DFT results

r2SCAN ΔSCF on r2SCAN+rVV10 geometries predicts that a surface Mo atom (bonded to H, O and 10 Mo, and to N of the adsorbate; 1.1 Å below the adsorbate-free surface's top heavy atom) beside the adsorbed product of the step NH3 → NH2* + H* (NH3 dissociates at a bond to H) on Mo(110) with one threefold-site O atom per two top-layer Mo atoms (2×1 periodicity) (coverage 0.89 per nm²) (remark: the product may have lower forms) has a Mo 3d5/2 BE (vs. E<sub>F</sub>, one-point calibration to experiment) of 228.22 eV, a Mo 3d5/2 core-level shift with respect to the substrate line of 0.32 eV, a Mo 3d5/2 BE shift from the substrate line (initial-state part only) of 0.45 eV and a Mo 3d5/2 core-level shift from the substrate line (final-state part only) of -0.13 eV.